monoclinic HfO$_2$, (Si$_{\mathrm{Hf}}$ + Mg$_{\mathrm{Hf}}$) complex, C1-symmetric defect with net charge -2; RPBE at r²SCAN's lattice; mean distance from Si to 4 O neighbours (for the defect's Si): 1.684 Å
InGaZnO4 (P2/m), Li on Zn's site next to Si on Ga's site, Ga and Zn ordered in rows, charge 0, C1 symmetry; PBEsol at r²SCAN's lattice; mean distance from Si to 4 O neighbours (for the defect's Si): 1.680 Å